Simulation summary

According to DFT-r2SCAN, Mg4NbPt5 (No. 123) has a Re(ε) at 633 nm of -10 and a dielectric loss factor ε″ at 633 nm wavelength of 19.
At the DFT-r2SCAN level, Sc5MgZn3 (No. 193) shows a Re(ε) at 633 nm of 0.24 and a dielectric loss factor ε″ at 633 nm wavelength of 12.
According to DFT-r2SCAN, CaAg6In6 (No. 71) has a Re(ε) at 633 nm of -19 and a dielectric loss factor ε″ at 633 nm wavelength of 23.
At the DFT-r2SCAN level, Ir2InGa2 (No. 139) shows a Re(ε) at 633 nm of -1.6 and a dielectric loss factor ε″ at 633 nm wavelength of 18.
According to DFT-r2SCAN, FePt2Zn (No. 139) has a Re(ε) at 633 nm of 3.4 and a dielectric loss factor ε″ at 633 nm wavelength of 25.
According to DFT-r2SCAN, Sc5Au2Si2 (Cmce) has a Re(ε) at 633 nm of -0.31 and a dielectric loss factor ε″ at 633 nm wavelength of 16.
According to DFT-r2SCAN, CoRh2InB (No. 123) has a Re(ε) at 633 nm of -2.5 and a dielectric loss factor ε″ at 633 nm wavelength of 29.
According to DFT-r2SCAN, RhZn6 (Fm-3m) has a Re(ε) at 633 nm of -3.1 and a dielectric loss factor ε″ at 633 nm wavelength of 21.
According to DFT-r2SCAN, SrRh4As2 (P42/mnm) has a Re(ε) at 633 nm of -8.3 and a dielectric loss factor ε″ at 633 nm wavelength of 28.
At the DFT-r2SCAN level, Ba2Pt2Zn (No. 71) shows a Re(ε) at 633 nm of 2.4 and a dielectric loss factor ε″ at 633 nm wavelength of 12.
At the DFT-r2SCAN level, Ti2MnNiRh2Al2 (No. 115) shows a Re(ε) at 633 nm of 15 and a dielectric loss factor ε″ at 633 nm wavelength of 24.
At the DFT-r2SCAN level, Sc5Ni4Pt (No. 123) shows a Re(ε) at 633 nm of -1.9 and a dielectric loss factor ε″ at 633 nm wavelength of 6.8.